{"compound": "Ga2O3 in the amorphous phase", "system": "Ga atom (bonded to 5 O; 2.88 Å from the defect) at an O vacancy holding one H (charge +1; as H on metal; the missing O was bonded to 3 Ga; nearest metals Ga at 1.8 Å, Ga at 2.0 Å, Ga at 2.9 Å, Ga at 3.0 Å and Ga at 3.4 Å)", "method": "r2SCAN", "remark": "not checked against measurements; a learned potential made the glass; without the cell's charged background, about 0.2 eV higher per unit of positive charge; with the core hole its sign may differ", "ΔEB(Ga 1s, initial state) with respect to the pristine-film Ga average [eV]": 0.27, "Ga 1s BE shift (initial state only, same atom, defective minus pristine) [eV]": 0.29}
{"compound": "Al in place of Ni at the NiAl(110) / 3C-SiC(111) (Si-terminated) coincidence interface", "system": "one antisite in an interface area of 1.16 nm², surface-cell ratio 10:14, relative rotation 10.9°, mismatch accommodated in SiC (1.4%, -0.6%)", "method": "RPBE", "remark": "the same calculation in r2SCAN missed its lab check; an idealized interface, with no sites tried inside the SiC; a lower, rearranged form isn't counted; a lower, rearranged form on a fracture surface isn't counted", "Rice–Wang cohesion change ΔW_sep per antisite atom on the NiAl fracture surface (negative means embrittling, positive means strengthening) [eV]": -0.43}
{"compound": "an isolated pair of neutral Cr and I atoms", "system": "lowest electronic state found", "method": "scalar-relativistic r²SCAN", "energy of the highest occupied orbital at an internuclear distance of 0.7 Å [eV]": -4.48, "energy of the highest occupied orbital at an internuclear distance of 0.8 Å [eV]": -4.12, "energy of the highest occupied orbital at an internuclear distance of 0.9 Å [eV]": -4.79, "energy of the highest occupied orbital at an internuclear distance of 1 Å [eV]": -4.95, "energy of the highest occupied orbital at an internuclear distance of 1.1 Å [eV]": -4.55, "energy of the highest occupied orbital at an internuclear distance of 1.2 Å [eV]": -4.40}
{"compound": "monoclinic zirconium oxide", "space_group": "P2_1/c", "system": "Ta in an interstitial position (Ta_i)", "method": "HSE06", "nearest-neighbour distance dNN of Ta (neighbour: O), charge +5 [angstrom]": 1.89, "nearest-neighbour distance dNN of Ta (neighbour: O), charge +4 [angstrom]": 1.95, "nearest-neighbour distance dNN of Ta (neighbour: O), charge +3 [angstrom]": 1.94, "nearest-neighbour distance dNN of Ta (neighbour: O), charge +2 [angstrom]": 2.07, "nearest-neighbour distance dNN of Ta (neighbour: O), charge +1 [angstrom]": 2.10}
{"compound": "amorphous TiO2 with 4.1×10¹⁴ OH/cm²", "system": "reaction Ti(NMe2)4 → Ti(NMe2)3* + NMe2* (Ti(NMe2)4 = tetrakis(dimethylamido)titanium), 1.46 nm² supercell", "method": "HSE06-D3(BJ)//r²SCAN+rVV10", "remark": "not checked against measurements; one patch of a glass that a learned potential made", "ΔE_rxn (separated reactants → adsorbed products, surface annealed) [eV]": -2.15}
{"compound": "gaseous GaMe(NMe2)", "system": "name: (dimethylamido)(methyl)gallium", "method": "ωB97M-V without VV10//ωB97X-D3(BJ)", "remark": "not checked against measurements", "mean static electronic polarisability [Å³]": 12.9}
{"compound": "non-crystalline InGaZnO4 formed by cooling at 3 kelvin per picosecond", "system": "O atom (bonded to 1 In, 1 Ga and 1 Zn at 1.84 to 2.10 Å), defect-free quenched configuration #1", "method": "r2SCAN", "remark": "such values missed their lab check; a learned potential made the glass; the sign means little, as η is near 1", "oxygen-17 quadrupolar coupling C_Q [MHz]": -3.87, "EFG tensor asymmetry": 0.92}
{"compound": "a-HfO2 with OH coverage of 6.7 nm⁻²", "system": "surface Hf atom (bonded to 6 O, and to P of the adsorbate; 3.3 Å below the adsorbate-free surface's top heavy atom) beside intact adsorbed PH3, adsorbed at an areal density of 0.84/nm²", "method": "HSE06 ΔSCF on r²SCAN+rVV10 geometries", "remark": "its lab check passed, but had no case like this; one small patch, and a learned potential made the glass; less sure for a transition metal in a compound", "XPS chemical shift of Hf 4f7/2 from the substrate component [eV]": 0.24}
{"compound": "SiO2 glass", "system": "one NO molecule, lowest-energy site in one cell, centered 3.14 Å from the nearest atom of the pristine glass, shortest contact N–O 2.99 Å", "method": "r²SCAN on r²SCAN+rVV10 geometries", "remark": "not checked against measurements; a learned potential made the glass; the search can miss sites where the gas takes an electron or reacts", "E(host + dissolved gas) − E(host) − E(free gas) [eV]": -0.16}
{"compound": "tetragonal BaTiO3(001) thin film (space group P4mm) with platinum (001) top and bottom electrodes shorted together", "system": "17 cation planes thick, ending in BaO, at -3% biaxial strain, fcc Pt strained to fit the film, single domain", "method": "RPBE on r²SCAN+rVV10 geometries", "remark": "the same calculation in HSE06 missed its lab check; an interface reacted", "electron barrier height for polarization directed away from the interface [eV]": 0.40, "electron barrier height for polarization directed toward the interface [eV]": 0.67, "hole SBH at the interface on the tail side of the polarization vector [eV]": 1.58, "hole barrier Φh at the interface with positive bound polarization charge [eV]": 1.31}
{"compound": "the reaction Al(CH3CH(CH2)CH3)2* + CuI* → Al(CH3CH(CH2)CH3)2I* + Cu* on Al-terminated θ-CuAl2(001)", "method": "harmonic transition-state theory on r²SCAN+rVV10//rev-vdW-DF2", "remark": "the same calculation in rev-vdW-DF2 missed its lab check on barriers; the surface itself rearranges; the barrier may be too low, as DFT didn't follow the whole path", "300 °C reverse rate constant per site at unit coverages, log10(k/s⁻¹)": 3.4}
{"compound": "interstitial H in a non-crystalline In-Ga-Zn mixed oxide (In:Ga:Zn = 4:1:1 by moles of metal)", "system": "-1 charge state, OH with O bonded to In×2 (2.11/2.13 Å), d(H···O) = 2.1 Å to the next O", "method": "r2SCAN", "remark": "a learned potential made the glass; this method's wavenumbers just missed their lab check", "ω(O-H), harmonic stretch [cm⁻¹]": 3573, "O–H distance [angstrom]": 0.974, "net atomic charge of H from Bader analysis [e]": 0.59}